Within DFT (LDA), CdZn4S2Se3 (space group Imm2) is found to have a theoretical widest gap near the Fermi level of 1.169 eV and a theoretical gap between filled and empty levels of 1.169 eV.
MgCrF₆ (space group P312, #149) was studied in DFT-PBEsol, where its energy of formation equals -2.84 eV/atom.
Within BLYP, a neutral Ca vacancy in CaRh3GaGe (space group P-6m2) (36-atom cell, from the pure elements) (remark: doubtful: it includes the strain energy of another functional's geometry) is found to have a defect formation energy of 2.87 eV.
Within PET-OMat-S (machine-learned potential), B₂Si₂Ge₂AsP (space group P4̄, #81) is found to have a transverse speed of sound in a polycrystal of 4.340 km/s and an elastic Debye temperature of 557.0 K.
Se_Sb (5-fold site) in stibnite antimony trisulfide (1 in 16) was studied in rVV10, where its substitution energy equals 2.02 eV.
Within PBEsol+DMFT, V_Ga⁰ in Fe₃Ga (space group Pm3̄n, #223) (32-atom cell) is found to have a largest lasting moment of a d shell in the paramagnet of 1.847 μB and a largest instantaneous moment of a d shell of 2.404 μB.
Within SOGGA11, Oᵢ⁰ in TiMo₃Se₇Te (space group P1, #1) (24-atom cell) is found to have a density of states within about 0.4 eV of the Fermi level of 0.187 states/eV per atom.
Within SevenNet-l3i5 (machine-learned potential), the (101̄0) MgPb₂Se₃ surface (space group P3̄m1, #164) (3.6 Å film) is found to have a surface energy of 0.37 J/m2.
Within DFT-PBEsol, Bi_Te in HfSnS₂Te₂ (space group Imma, #74) (1 in 8) is found to have a substitution energy of 0.83 eV.
Co₂Pd₃Ni (space group P1, #1) was studied in DFT-r2SCAN, where its density of states within about 0.4 eV of the Fermi level equals 0.875 states/eV per atom, its spin polarisation near the Fermi level equals -67.12 % and its largest spin moment on one atom equals 2.160 μB.
Within OFR2, Pd_Co in CoNiAs (space group F4̄3m, #216) (1 in 8) is found to have a density of states within about 0.4 eV of the Fermi level of 0.754 states/eV per atom.
Within HSE12s, V_Pt⁰ in CaPt₃B (space group P6̄m2, #187) (30-atom cell) is found to have a density of states within about 0.4 eV of the Fermi level of 0.163 states/eV per atom.
Within SOGGA, rutile tungsten dioxide (space group P4₂/mnm, #136) is found to have a density of states within about 0.4 eV of the Fermi level of 0.266 states/eV per atom.
The (100) surface of D022 VPd3 (space group I4/mmm) (7.6 Å film) was studied in DFT-r2SCAN (remark: not the ground state), where its density of states within about 0.2 eV of the Fermi level equals 0.727 states/eV per atom, its spin polarisation near the Fermi level equals 35.35 % and its largest spin moment on one atom equals 1.873 μB.
the (110) SrCaInN surface (space group Cmcm, #63) (10.6 Å film) was studied in BLYP, where its density of states within about 0.2 eV of the Fermi level equals 0.341 states/eV per atom.
Within TM, Ga₄AlP₃As₂ (space group R3m, #160) (remark: doubtful: it includes the strain energy of another functional's geometry) is found to have an energy of formation of -0.36 eV/atom.
Within DFT-r2SCAN, a freestanding sheet of WMoTe₃Se is found to have a mean distance to the nearest neighbour of 2.634 Å, a height between the outermost atoms of 3.665 Å, a lattice constant a of 3.496 Å, a lattice constant b of 6.057 Å and a mean distance from Te to its 3 nearest neighbours of 2.723 Å.
Within DFT-PBEsol, the (100) LaCoN₃ surface (space group P1̄, #2) (12.1 Å film) is found to have an electron affinity of 2.53 eV.
Cuᵢ⁰ in Ge₅Si₂C (space group Cmm2, #35) (32-atom cell) was studied in DFT-PBEsol, where its density of states within about 0.4 eV of the Fermi level equals 0.262 states/eV per atom.
Within rVV10, 1T-NbSe2 (space group P-3m1) is found to have a density of states within about 0.4 eV of the Fermi level of 0.583 states/eV per atom.
rock-salt PbTe (space group Fm-3m) was studied in SevenNet-l3i5 (machine-learned potential), where its energy of formation equals -0.42 eV/atom. Experimentally, PbTe (Fm-3m) has a formation enthalpy of -70.7 kJ/mol (298 K).
Hf_Rh⁰ in Hf₂Rh (space group Fd3̄m, #227) (24-atom cell, Rh-rich) was studied in MS-B86bl (remark: doubtful: it includes the strain energy of another functional's geometry), where its defect formation energy equals 2.90 eV.
Within rev-vdW-DF2, a (100)-cut slab of ScCoC₂ (about 12 Å thick) is found to have a density of states within about 0.2 eV of the Fermi level of 0.274 states/eV per atom.
Cd_Au in Sr₃Pt₇Au₂ (space group C2/m, #12) (1 in 6) was studied in DFT-PBEsol, where its density of states within about 0.4 eV of the Fermi level equals 0.525 states/eV per atom.